| Crystal | Case | Theory | Remark | Result |
|---|---|---|---|---|
| a free-standing (010) film of 6 cation layers cut from non-polar orthorhombic (Pbcn) Hf0.5Zr0.5O2 | indexed on a 4.9 × 5.7 × 5.2 Å cell, Hf and Zr in alternate planes, with 1 H2O taken up on each face per 26 Å² cell | PBEsol on r2SCAN+rVV10 geometries | the same calculation in r2SCAN+rVV10 missed its lab check; it may have no barrier to the lower form; only metastable | surface energy γ (mean of both faces, relative to the crystal and free H2O at 0 K) 0.49 J/m^2 |
| vacuum-separated ZrO2 (001) slab containing 4 cation planes and constructed from the tetragonal structure (space group P42/nmc) | hkl in the 3.6 × 3.6 × 5.2 Å cell setting, 2 H2O/26 Å² adsorbed on each face | PBEsol on r2SCAN+rVV10 geometries | the same calculation in r2SCAN+rVV10 missed its lab check; it may have no barrier to the lower form; only metastable | surface energy γ (mean of both faces, relative to the crystal and free H2O at 0 K) -0.06 J/m^2; reaction energy per H2O taken up by the bare film (negative if exothermic) -1.125 eV |